Q: What does DFT-r2SCAN give for Y on Al's site in PtAl2 (Fm-3m)?
A: The Y Bader charge is 1.66 e, the atomic magnetic moment of yttrium is 0 Bohr magnetons, the trace of the relaxation volume tensor is 15.0 Å3, the shortest Y-Pt interatomic distance is 2.71 angstrom and the shortest Y-Al interatomic distance is 3.09 angstrom.

Q: What does DFT-r2SCAN give for Ga on Zr's site next to Y on Zr's site in monoclinic ZrO2 (P21/c) (charge -2, atom: Y with 7 O at 2.17 to 2.41 Å, part of the defect)?
A: The Y Bader charge q (ground state) is 2.23 e.

Q: What does r²SCAN+rVV10 give for individual Y atom on a free-standing 1H-MoSe$_{2}$ membrane with a hole of one Mo atom and the six Se atoms bonded to it (relaxed adsorption geometry)?
A: The net Bader charge of Y is 1.79 e, the local magnetic moment on the Y atom from Hirshfeld partitioning is 0.12 Bohr magnetons, the total spin magnetic moment is 3 Bohr magnetons, the nearest-neighbour Y–Se distance is 2.92 angstrom and the nearest-neighbour Y–Mo distance is 3.35 angstrom.

Q: What does DFT-r2SCAN give for Y on Al's site in OsAl (Pm-3m)?
A: The Y Bader charge is 1.48 e, the atomic magnetic moment of yttrium is 0 Bohr magnetons, the trace of the relaxation volume tensor is 12.7 Å3, the shortest Y-Os interatomic distance is 2.73 angstrom and the shortest Y-Al interatomic distance is 3.01 angstrom.

Task: estimate the DFT-r2SCAN result for Y on Zr's site in amorphous ZrB2 (mean over sites) (remark: a learned potential made the glass).
Answer: net Bader charge of Y 1.56 e, atoms-in-molecules (AIM) volume of Y 13.6 Å3, on-site magnetic moment of Y 0 Bohr magnetons and d$_{min}$(Y–X), X = any neighbouring atom 2.51 angstrom

Q: What does DFT-r2SCAN give for the (N$_{\mathrm{O}}$–Al$_{\mathrm{Y}}$) defect complex in bixbyite yttrium oxide (q = +3, 6-fold coordinated Y site, host Y–O bond lengths 2.25–2.33 Å)?
A: The q$_{Bader}$(Y) for one atom 3.4 Å from the defect center is 2.18 e, the q$_{Bader}$(Y) for one atom 3.6 Å from the defect center is 2.17 e, the q$_{Bader}$(O) for one atom 3.6 Å from the defect center is -1.48 e, the average Bader charge of 2 Y atoms 3.7 Å from the defect center is 2.21 e, the q$_{Bader}$(O) for one atom 3.9 Å from the defect center is -1.46 e and the q$_{Bader}$(O) for one atom 4.1 Å from the defect center is -1.48 e.

Q: What does DFT-r2SCAN give for an interstitial Y atom in fluorinated silicate glass (SiOF) containing 7% F (charge state +1, averaged over cells) (remark: the glass is a bond-switching model; charge or spin leaves the guest in some cells; an electronic state is unsure)?
A: The atoms-in-molecules charge of Y at the migration TS is 2.13 e, the total spin moment at the transition state (TS) of the hop is 0.0 Bohr magnetons, the NN distance of Y (migration transition state, TS) is 2.06 angstrom and the E$_{strain}$ of the glass (transition state of migration) is 8.13 eV.

Task: estimate the DFT-r2SCAN result for Y diffusing by the vacancy mechanism in Ti$_{2}$CN (I4$_{1}$/amd) (alloy with ordered site occupancy, diffusing atom at a Ti lattice site, forming a pair with a missing Ti atom).
Answer: Bader charge on Y at the saddle point 1.80 e, Y magnetic moment at the saddle point 0 Bohr magnetons, relaxation volume ΔV$_{rel}$ at the transition state 15.1 Å3, nearest yttrium-nitrogen distance at the transition state 2.21 angstrom and nearest yttrium-carbon distance at the transition state 2.29 angstrom

Task: estimate the DFT-r2SCAN result for the (Y$_{\mathrm{Hf}}$–Nb$_{\mathrm{Hf}}$) defect complex in monoclinic hafnium oxide (P2$_{1}$/c) (charge 0, atom: Y with 7 O at 2.15 to 2.33 Å, part of the defect).
Answer: Y Bader charge q (ground state) 2.23 e